DFT results

Within r²SCAN+DMFT at 600 K with a fixed double counting, paramagnetic, ZrFe5Si3 (P4/mmm, No. 123) (double counting: fixed, kelvin: 600) is found to have a largest DMFT instantaneous on-site magnetic moment (z component) of 2.19 Bohr magnetons.